Formula; Space group; Method; Volume per atom [Å³ per atom]
RbYCdO3; Cmcm; r²SCAN+rVV10; 19
Bi8Se9; R-3m; r²SCAN+rVV10; 30
SnZnSr; P6_3/mmc; r²SCAN; 28
CdZrF6; Fm-3m; PBE; 20